Compound	Space group	Case	Functional	Remark	Result
rutile SnO2	P42/mnm	Y on Sn's site, charge 0, spin 1/2, about Cs symmetry, nucleus: O with 3 Sn at 2.06 to 2.10 Å, 2.84 Å from the atom with the most spin, mean of 2 alike	HSE06	-	net p spin on the atom (in its PAW sphere) 0.022 electrons
reaction SiH₃Cl* → SiH₃* + Cl* on Ni/Si-terminated NiSi(111) precovered with 1.9 (EtCp) per nm²	-	supercell area of 1.54 nm²	optB88-vdW//rev-vdW-DF2	the same calculation in rev-vdW-DF2 missed its lab check on clean surfaces' barriers	reverse activation barrier from the separately adsorbed products 1.55 eV; energy of the transition state relative to the gas-phase reactant -0.31 eV
P at the coincidence interface of Cu(111) with C-terminated 3C-SiC(-1-1-1)	-	most stable site, one solute atom per 0.72 nm², matched at 13:9 surface cells, rotated by 13.9°, SiC strained by -1.4% and -1.4%	r2SCAN	an idealized interface, with no sites tried inside the SiC	shortest P-C distance from the solute 1.85 Å; shortest P-Cu distance from the solute 2.51 Å; Bader charge of the P solute 0.00 e; Voronoi volume of the P solute 11.2 Å³
α-quartz SiO₂	-	vacancy on the silicon sublattice next to silicon-site zirconium (VSi–ZrSi), total spin moment of 0 μB in the 0 charge state and 1 μB in the -1 charge state	DD-r2SCAN	a lower electronic state was found; such values missed their lab check	vertical emission energy if radiative (electron capture at charge 0) 0.88 eV; vertical photoionization energy (electron release from charge -1) 10.09 eV; vertical emission energy if radiative (hole capture at charge -1) 0.49 eV; vertical photoionization energy (hole release from charge 0) 9.70 eV
HfB₂	#191	interstitial tantalum (Taᵢ) diffusion	RPBE on r2SCAN geometries	not checked against measurements; may not be converged with the cell's size; a lower path may be missing	solution energy at the highest saddle (against bulk Ta) 15.59 eV
amorphous indium gallium oxide with an atomic In:Ga ratio of 1:2	-	Ga atom (bonded to 5 O; 3.55 Å from the defect) at an O vacancy holding one H (charge +1; as H on metal; the missing O was bonded to 1 In and 2 Ga; nearest metals Ga at 1.7 Å, In at 2.2 Å, Ga at 2.4 Å, In at 3.2 Å and Ga at 3.6 Å)	r2SCAN	not checked against measurements; a learned potential made the glass; without the cell's charged background, about 0.2 eV higher per unit of positive charge; with the core hole its sign may differ	initial-state Ga 1s binding-energy shift (relative to its element's mean in the defect-free film) 0.40 eV; initial-state Ga 1s binding-energy shift (relative to the same atom without the defect) 0.17 eV
perovskite BaZrO3 with 1 Cd for Ba in 8 formula units	-	stress-free, space group Pm	r2SCAN+rVV10	not checked against measurements	share of O in the valence band edge 0.99; share of Cd in the conduction band edge 0.60; share of O in the conduction band edge 0.28; share of Zr in the conduction band edge 0.10
the reaction H2* → 2 H* on Si-terminated PtSi(011) (axes b < a < c) precovered with 15.8 Si per nm²	-	1.58 nm² cell	rev-vdW-DF2	this method missed its lab check on clean surfaces' barriers; the search may have missed a lower arrangement of the layer	activation barrier from the adsorbed reactant 0.68 eV; energy of the transition state relative to the gas-phase reactant 0.61 eV
reaction Al(N(CH3)2)3* → Al(N(CH3)2)2* + N(CH3)2* on Al/Sc-terminated Al3Sc(111) precovered with 2.0 (MeCp) per nm²	-	supercell area of 2.03 nm²	r2SCAN+rVV10//rev-vdW-DF2	the same calculation in rev-vdW-DF2 missed its lab check on clean surfaces' barriers; the surface itself rearranges	activation barrier from the adsorbed reactant 0.54 eV; energy of the transition state relative to the gas-phase reactant -1.07 eV; energy of the transition state less that on the clean surface, both relative to the gas 0.55 eV
bare Mo(110) substrate	-	ordered monolayer of the phosphonic acid C6H2F5O3P (R-PO(OH)2 → RPO3H* + ½ H2, R = pentafluorophenyl)	r2SCAN+rVV10 on rev-vdW-DF2 geometries	not checked against measurements; a small difference, which magnifies errors	reaction energy per added molecule (on going from 2.86 to 3.58 per nm², negative if favourable) -3.7 eV; reaction energy per added molecule (on going from 3.58 to 4.09 per nm², negative if favourable) -4.7 eV
the reaction HCOOH* → CHOH* + O* on Rh(211) precovered with 2.8 CH2CHCH2 per nm²	-	1.07 nm² cell	r2SCAN+rVV10//rev-vdW-DF2	not checked against measurements; the layer rearranges into a higher form than its reference, and a lower one may exist; the slab's lower magnetic state isn't used	reaction energy (each species adsorbed separately) 0.19 eV
polar orthorhombic (Pca21) ZrO2 with Ga on 6.25% of the cation sites and compensating vacancies on 1.56% of the O sites	-	clamped to the polar phase's (001) plane at -1% biaxial strain, in its own lowest orientation, one quasi-random Zr30Ga2O63 cell	r2SCAN+rVV10	-	mean Bader charge of Ga 2.01 e; mean Bader charge of Zr 2.69 e; mean Bader charge of O -1.34 e
amorphous multicomponent oxide with In, Ga and Zn cations in a mole ratio of 1:4:1	-	O atom (bonded to 1 In, 1 Ga and 1 Zn; 1.77 Å from the defect) at interstitial H (charge -1; as a hydroxyl; nearest metals Ga at 2.3 Å, Zn at 2.6 Å, Ga at 2.6 Å, In at 2.8 Å and Zn at 2.9 Å)	r2SCAN	such values missed their lab check; a learned potential made the glass; metals trap two of the electrons, and in HSE06 such forms are almost never as stable as charge +1; includes a lasting rearrangement of the glass	quadrupole coupling C_Q of ¹⁷O -3.43 MHz; field-gradient asymmetry η 0.81
amorphous indium gallium oxide with an atomic In:Ga ratio of 2:1	-	In atom (bonded to 5 O; 3.82 Å from the defect) at interstitial H (charge +1; as a hydroxyl; nearest metals Ga at 2.6 Å, In at 2.7 Å, In at 2.8 Å, In at 2.8 Å and Ga at 3.1 Å)	r2SCAN	such values missed their lab check, which had only other elements; a learned potential made the glass	quadrupole coupling C_Q of ¹¹⁵In -347 MHz; field-gradient asymmetry η 0.72
Mo at the Σ3 (111)[1-10] symmetric tilt grain boundary in bcc W	-	substituting for W, 1.44 solute atoms per nm²	r2SCAN	-	shortest Mo-W distance 2.69 Å; Bader charge of the Mo solute 0.17 e; expansion normal to the boundary, relative to the clean one 0.00 Å
bare Ir(111)	-	ordered monolayer of the carboxylic acid C12H24O2 (R-COOH → RCOO* + ½ H2, R = undecyl), 5.24 molecules per nm², 1 per cell	rev-vdW-DF2	this kind of calculation missed its lab check	monolayer thickness (from the uncoated surface's top atom to the molecules', not counting H) 16.4 Å
gaseous cod	-	name: 1,5-cyclooctadiene	binary-encounter-Bethe (BEB) theory on G0W0 levels//ωB97X-D3(BJ)	this method missed its lab check	peak total electron-impact ionization cross section 21.3 Å²
(100) germanium substrate, originally bare with buckled dimers in a p(2×2) pattern, that has taken up 0.8 × 10¹⁴ HCl/cm²	-	recoil ejection of GeCl from the surface, one run with GeCl recoiling as a unit at an initial 6.716 eV along the outward normal, bound to the surface by 3 Ge–Ge bonds, its Ge starting 2.04 Å below the uppermost atom, 1.28 nm² supercell at 0 K	r2SCAN molecular dynamics	-	magnetic moment within the GeCl's atomic spheres (at 16.19 fs) 0.00 μB; magnetic moment within the GeCl's atomic spheres (at 31.59 fs) 0.00 μB; magnetic moment within the GeCl's atomic spheres (at 51.39 fs) 0.00 μB; magnetic moment within the GeCl's atomic spheres (at 73.39 fs) 0.06 μB; magnetic moment within the GeCl's atomic spheres (at 99.79 fs) 0.00 μB; magnetic moment within the GeCl's atomic spheres (at 128.39 fs) 0.00 μB
RhH₂F₄ + BH₃ → RhH₃F₃ + BH₂F (gas-phase ligand exchange)	-	-	PW6B95-D3(BJ)//ωB97X-D3(BJ)	not checked against measurements; a species has a lower, rearranged form; a species is a high-lying quartet, not what would really form	reaction enthalpy at 298 K -280.6 kJ/mol
amorphous gallium zinc oxide with an atomic Ga:Zn ratio of 1:1	-	H atom (neighbours Zn at 1.62 Å (which has 3 O), Zn at 1.70 Å (3 O); nearest O at 2.59 and 2.84 Å) at an O vacancy holding one H (charge 0; as H on metal; the missing O was bonded to 1 Ga and 2 Zn; nearest metals Zn at 1.6 Å, Ga at 1.9 Å, Zn at 1.9 Å, Ga at 3.3 Å and Ga at 3.4 Å)	r2SCAN	not checked against measurements; a learned potential made the glass; this form is never the stable one in HSE06	isotropic ¹H hyperfine coupling 168 MHz; principal ¹H hyperfine value (smallest in size) 165 MHz; principal ¹H hyperfine value (middle in size) 166 MHz; principal ¹H hyperfine value (largest in size) 174 MHz
HBr on the bare ruthenium (101̄0) surface	-	molecular adsorption, coverage 1.09 nm⁻²	rev-vdW-DF2	at best metastable, as a reacted form is lower in r2SCAN+rVV10	shortest bond from adsorbate Br to surface Ru 2.68 Å
gas-phase oxidative addition of NH₃ to Ru(CH₂CHCH₂)₂ to form RuH(CH₂CHCH₂)₂(NH₂)	-	-	r2SCAN-D4//ωB97X-D3(BJ)	the same calculation in ωB97M-V missed its lab check on activation energies	activation enthalpy at 298 K (from separated reactants, singlet path) -8.5 kJ/mol
FeCl₂(101̄4)	-	reaction Fe(CO)2* + 2 Cl* → Fe vacancy + FeCl2(CO)2(g) at a top Fe atom (originally bonded to 5 Cl), 1.50 nm² supercell	r2SCAN+rVV10	not checked against measurements; includes a rearrangement of the surface; the vacancy's form may be peculiar to r2SCAN+rVV10	desorption energy of the etch product 1.29 eV
GaN (101̄0) surface, otherwise clean	-	reaction SiH3* → SiH2* + H* (decomposition of an adsorbed fragment; the group's H moves to a surface Ga atom that is three or more bonds from its site, and its Si atom bonds to a surface N atom that is two bonds from its site) at two bonded surface atoms (Ga-H and N-SiH3), 1.32 nm² supercell	r2SCAN+rVV10	this method missed its lab check on barriers	activation barrier 1.35 eV; reverse barrier 0.70 eV
hexagonal La₂O₃	-	interstitial oxygen next to lanthanum-site hafnium (Oᵢ–Hf_{La}), charge 0, spin 1/2, about Cs symmetry, nucleus: La with 7 O at 2.37 to 2.71 Å, 2.56 Å from the atom with the most spin, mean of 2 alike	HSE06	this charge is never the stable one; the isotropic part lacks core polarization	isotropic ¹³⁹La hyperfine coupling a -11.2 MHz; axial ¹³⁹La hyperfine coupling b (A∥ = a + 2b) 1.18 MHz
ZrSi₂	#63	silicon-site titanium (TiSi), energetically preferred site among the inequivalent ones	r2SCAN	-	Bader charge of Ti 0.90 e; magnetic moment of Ti 0 μB; relaxation volume 5.6 Å³; shortest Ti-Si distance 2.69 Å; shortest Ti-Zr distance 2.76 Å
amorphous indium zinc oxide with an atomic In:Zn ratio of 1:5	-	O atom (bonded to 1 In and 3 Zn; 3.38 Å from the defect) at interstitial H (charge +1; as a hydroxyl; nearest metals Zn at 2.4 Å, Zn at 2.4 Å, Zn at 2.5 Å, In at 2.7 Å and Zn at 2.7 Å)	LAK on r2SCAN geometries	such values missed their lab check; a learned potential made the glass	quadrupole coupling C_Q of ¹⁷O -2.56 MHz
monoclinic HfO2	P21/c	S on O's site next to a vacancy of Hf, charge -1, spin 1/2, on the O site with 3 Hf at a mean 2.08 Å, about C1 symmetry, nucleus: O with 3 Hf at 2.05 to 2.10 Å, 2.76 Å from the atom with the most spin	HSE06	this charge is never the stable one	isotropic ¹⁷O hyperfine coupling a -6.98 MHz; axial ¹⁷O hyperfine coupling b (A∥ = a + 2b) -1.93 MHz; quadrupole coupling eQVzz/h of ¹⁷O 1.53 MHz; field-gradient asymmetry η 0.27; net spin on the atom (in its Voronoi cell) 0.013 electrons; net s spin on the atom (in its PAW sphere) 0.001 electrons
bare anatase TiO2(101)	-	Br atom (bonded to H, and to Ti of the surface) of intact adsorbed HBr, coverage 0.86 per nm²	r2SCAN ΔSCF on r2SCAN+rVV10 geometries	its lab check passed, but had no case like this; at best metastable, as a reacted form is lower	core-level Br 3d5/2 binding energy (from the vacuum level of the adsorbate-free surface, calibrated to one measured line) 76.78 eV
Cr-substituted GaN in the rocksalt structure (Cr cation-site fraction 4.17%)	-	fully relaxed, single Ga₄₆Cr₂N₄₈ SQS	HSE06 on r2SCAN+rVV10 geometries	the same calculation in r2SCAN+rVV10 missed its lab check	energy relative to the wurtzite phase 846.6 meV per formula unit
(001)Si/Si₂N₂O structure	-	Si atom (bonded to 2 N at 1.74 to 1.76 Å and 2 Si at 2.29 to 2.43 Å; 1.0 Å from the defect's centre; 2.6 Å into the amorphous Si2N2O from the interface) at an N vacancy (charge -1; 3.2 Å into the amorphous Si2N2O from the interface) in a stack	HSE06 ΔSCF	atoms' shifts narrowly missed their lab check; one small model of the interface; the frozen core made Si's shifts 12% too large in test molecules	core-level Si 2p binding-energy shift (relative to the same atom without the defect) -1.37 eV
gaseous ScCl2(NHtBu)	-	name: (tert-butylamido)dichloroscandium	ωB97M-V//ωB97X-D3(BJ)	not checked against measurements	vertical ionization energy 9.15 eV; adiabatic ionization energy (the cation is rearranged) 8.29 eV; vertical electron affinity 0.87 eV; adiabatic electron affinity 1.16 eV; anion vertical detachment energy 1.37 eV